Computed values

With PBEsol on HSE06 geometries, we obtain for the (Fe_Ga–Li_Ga) defect complex in wurtzite GaN (space group #186) (charge -2, spin 5/2, about Cs symmetry, nucleus: Ga with 4 N at 1.88 to 1.98 Å, 3.15 Å from the atom with the most spin, mean of 2 alike) a ⁶⁹Ga quadrupole coupling constant of -23.1 MHz and a Voronoi spin population of the atom of 0.011 electrons.
With r2SCAN+rVV10 with HSE06 band edges, we obtain for a Cr_i center in Ge4SeS3 (space group #2) (an ordered alloy) (remark: a lower state may be missing; unreliable, as a larger cell changes the relaxation energy greatly) a Franck-Condon shift d_FC for capture of a hole by a center of charge 0 of 0.15 eV and an average phonon energy for hole capture in charge state 0 of 22 meV.
With ωB97M-V//ωB97X-D3(BJ), we obtain for the metathesis reaction MoI4 + Zn(C2H5)2 → Mo(C2H5)I3 + Zn(C2H5)I in the gas phase (remark: not checked against measurements) an activation enthalpy at 298 K relative to the separated reactants on the triplet surface of -15.5 kJ/mol.
Calculations on a regular Si-O bond near the interface of orthorhombic Hf0.5Zr0.5O2(100) on amorphous SiO2 (0.1 Å into the amorphous SiO2 from interface 2, total charge 0, reaction: among the atoms of Si-O + H2, a step that breaks Si-O and H-H and forms Zr-O, Si-H and O-H) with HSE06 (remark: one path at one site in one model; not checked against measurements) yield an energy of the final state relative to the initial state of 1.84 eV.
With r2SCAN, we obtain for an In atom (bonded to 5 O; 3.57 Å from the defect) at interstitial H (charge +1; as a hydroxyl; nearest metals Zn at 2.5 Å, In at 2.6 Å, In at 2.7 Å, In at 3.1 Å and Zn at 3.1 Å) in amorphous oxide of In and Zn in the atomic ratio 2:1 (remark: such values missed their lab check, which had only other elements; a learned potential made the glass; includes a lasting rearrangement of the glass) a ¹¹⁵In NQCC (C_Q) of 277 MHz and a quadrupolar asymmetry parameter η_Q of 0.36.
Calculations on an additional iridium atom in the amorphous Ga2O3 matrix (Fermi level at mid-gap) with r2SCAN+rVV10 on r2SCAN geometries (remark: not checked against measurements; a learned potential made the glass) yield a thermodynamically stable charge state of 3 e.
Calculations on Ga migration by the interstitial mechanism in WSi2 (space group I4/mmm) with r2SCAN yield a local magnetic moment on Ga in the most stable configuration of 0 μ_B, a relaxation volume in the lowest-energy state of 21.1 Å^3, a shortest Ga-Si distance in the lowest-energy state of 2.48 Å and a shortest Ga-W distance in the lowest-energy state of 2.60 Å.
With HISS, we obtain for a Si vacancy near the Si3N4/Si(111) interface (0.7 Å into the Si from interface 1, at a site bonded to 1 N + 3 Si) (remark: one site in one model; a nearby site is lower; a lower state of another sort isn't counted; the defect moves or rebonds away from this site; includes a wider rearrangement of the stack; the same calculation in HSE06 missed its lab check) a trap energy E_T − E_V for the +1/0 transition, referenced to the Si valence band of 0.76 eV.
Calculations on the (Pt_Si–Zn_Si) defect complex in diamond cubic Si (charge -1, spin 1/2, about Cs symmetry, nucleus: Si with 3 Si at 2.33 to 2.35 Å and 1 Zn at 2.35 Å, 3.9 Å from the atom with the most spin) with HSE06 (remark: sensitive to the k-mesh; rough, as it's sensitive to the k-mesh; the isotropic part lacks core polarization) yield a ²⁹Si Fermi contact term of -55.4 MHz and an anisotropic ²⁹Si hyperfine constant b (A∥ = a + 2b) of -7.76 MHz.
With PW6B95-D3(BJ)//ωB97X-D3(BJ), we obtain for the gas-phase ligand exchange Ir(CH2CHCH2)(CO)3 + Zn(C2H5)2 → Ir(C2H5)(CO)3 + Zn(CH2CHCH2)(C2H5) (remark: not checked against measurements) an enthalpy of reaction at 298 K of 45.0 kJ/mol.
Calculations on one Cl2 molecule in non-crystalline SiO2 with 1 mol of OH per 6 mol of Si (simulation cell Si36O75H6) (at one cell's bottleneck, in a ring of 8 Si and 8 O atoms, centred 0.69 Å from the nearest atom of the undisturbed glass, closest contact Cl to H 2.17 Å) with r2SCAN+rVV10 (remark: not checked against measurements; the glass is a bond-switching model; a lower path may be missing) yield a bottleneck energy of the easiest permeation path through the glass, relative to the permeant in vacuum of 2.18 eV, an activation energy for diffusion, from the most stable site to the top of the easiest path through the glass of 2.75 eV and a zero-point energy correction to the permeation barrier of 0.05 eV.
With HSE06 ΔSCF on r2SCAN geometries, we obtain for the (S_O–Li_i) defect complex in monoclinic HfO2 (charge +1, on the O site with 3 Hf at 2.04 to 2.14 Å, atom: Hf with 6 O at 2.03 to 2.41 Å, 1 S at 2.37 Å and 1 Li at 2.49 Å, 2.4 Å from the defect) (remark: such values missed their lab check, which had only other elements; the frozen core may make Hf's shifts 10 to 20% too large) a Hf 4f core-level shift relative to the perfect crystal of -0.09 eV.